First-principles data

1. strontium cobalt antimonide (SrCo2Sb2) (space group I4/mmm), (100) surface, d_slab = 8.6 Å: DFT-PBEsol magnetic moment per atom 0.25 μ_B/atom
2. scheelite ZrGeO4, cadmium at the zirconium position (CdZr), substituted fraction x = 1/4: r2SCAN+D3(BJ)-ATM net spin magnetisation per cell 2 μB, highest spin magnetic moment among all atomic sites 0.268 μB